First-principles data

orthorhombic YAlSi (Cmcm), r2SCAN structure, axes a < c < b / r²SCAN + spin-orbit coupling + Boltzmann transport with a constant relaxation time (remark: the same calculation in r2SCAN missed its lab check on Hall coefficients for a constant mean free path; the mean Hall coefficient's sign depends on the scattering that is assumed; so anisotropic that a polycrystal's value can lie far from the mean) / ordinary weak-field Hall coefficient at 295 K (negative if electron-like) (field along a) -2.57 ×10⁻¹⁰ m³/C / ordinary weak-field Hall coefficient at 295 K (negative if electron-like) (field along b) -3.42 ×10⁻¹⁰ m³/C / ordinary weak-field Hall coefficient at 295 K (negative if electron-like) (field along c) 3.63 ×10⁻¹⁰ m³/C / ordinary weak-field Hall coefficient at 295 K (negative if electron-like) (averaged over directions) -0.786 ×10⁻¹⁰ m³/C
rhombohedral Al₅Mo (R3̄c), r2SCAN structure / LAK + Boltzmann transport with a constant relaxation time (remark: the same calculation in r2SCAN missed its lab check on Hall coefficients for a constant mean free path) / ordinary weak-field Hall coefficient at 295 K (negative if electron-like) (field along a) -2.35 ×10⁻¹⁰ m³/C / ordinary weak-field Hall coefficient at 295 K (negative if electron-like) (field along c) -2.38 ×10⁻¹⁰ m³/C / ordinary weak-field Hall coefficient at 295 K (negative if electron-like) (averaged over directions) -2.36 ×10⁻¹⁰ m³/C
orthorhombic LaAg₂ (Imma), r2SCAN structure, axes a < b < c / HSE06 + Boltzmann transport with a constant mean free path (remark: the same calculation in r2SCAN missed its lab check; a component's sign depends on the scattering that is assumed) / ordinary weak-field Hall coefficient at 295 K (negative if electron-like) (field along a) -3.12 ×10⁻¹⁰ m³/C / ordinary weak-field Hall coefficient at 295 K (negative if electron-like) (field along b) 1.11 ×10⁻¹⁰ m³/C / ordinary weak-field Hall coefficient at 295 K (negative if electron-like) (field along c) 0.379 ×10⁻¹⁰ m³/C / ordinary weak-field Hall coefficient at 295 K (negative if electron-like) (averaged over directions) -0.546 ×10⁻¹⁰ m³/C
tetragonal Y₂MgGe₂ (P4/mbm), r2SCAN structure / PBEsol + Boltzmann transport with a constant mean free path (remark: the same calculation in r2SCAN missed its lab check) / ordinary weak-field Hall coefficient at 295 K (negative if electron-like) (field along a) -1.82 ×10⁻¹⁰ m³/C / ordinary weak-field Hall coefficient at 295 K (negative if electron-like) (field along c) 17.3 ×10⁻¹⁰ m³/C / ordinary weak-field Hall coefficient at 295 K (negative if electron-like) (averaged over directions) 4.54 ×10⁻¹⁰ m³/C